First-principles data

DFT-LDA predicts that Ni3GaBi [P-6m2] has a ΔE_f of 0.13 eV atom⁻¹.